{"formula": "GaSe2", "sg": "Pnnm", "case": "(1 0 1) slab", "xc": "r2SCAN+rVV10", "E_surf [J/m²]": 0.25}
{"formula": "trimagnesium diarsenide", "sg": "P4_2/nmc", "case": "(1 1 2) slab", "xc": "r2SCAN+rVV10", "E_surf [J/m²]": 0.77}